First-principles data

PBEsol ΔSCF on r²SCAN+rVV10 geometries run on (101) surface of α-cristobalite SiO₂ with a single-silanol density of 4.9 nm⁻², C atom (in a molecule with no bond to the surface; bonded to 3 H and N; one of 4 alike) of intact adsorbed W(NtBu)2(NMe2)2, coverage 0.61 per nm² (remark: not checked against measurements) finished: ΔE_B(C 1s) w.r.t. C bonded to 3 H and N in gas-phase W(NtBu)2(NMe2)2 = -0.06 eV